- ZnMg$_{3}$S$_{3}$Te [Pmm2]: r²SCAN volume 24.1 Å^3/atom
- Ga$_{2}$MnS$_{4}$ [I$\bar{4}$]: r²SCAN highest spin moment of any atom 4.364 μ_B
- SrGeF, film, in (11$\bar{2}$0) orientation,, film thickness ~8 Å, plane indexed on the ordered lattice, Pb replacing the outermost Ge atoms: HSE (remark: doubtful) computed smallest valence-to-conduction band gap at the same k-point 0.578 eV
- SnGa$_{4}$Pt$_{3}$Sr$_{2}$ [P$\bar{4}$m2], Ca at the Sr position, sublattice concentration 1/8: r²SCAN+SOC (remark: doubtful: it includes the strain energy of another functional's geometry) substitutional energy 0.07 eV
- Rh$_{4}$ZrY$_{3}$ [P4/mmm]: HSE12 density of states N(E) averaged over approximately E$_{F}$ ± 0.4 eV 0.389 states/eV per atom
- Pd$_{3}$S$_{2}$ [R32], (10$\bar{1}$1) slab, 8.7 Å slab: r²SCAN density of states N(E) averaged over approximately E$_{F}$ ± 0.2 eV 0.444 states/eV per atom
- BiMg$_{2}$N [R$\bar{3}$m], (11$\bar{2}$0) slab, 9.9 Å slab: GGA-PBEsol computed E$_{gap}$ 0.00 eV
- Co2SnGe [P21/c], (001) surface, 5.4 Å film: r²SCAN net magnetization 0.75 Bohr magnetons per atom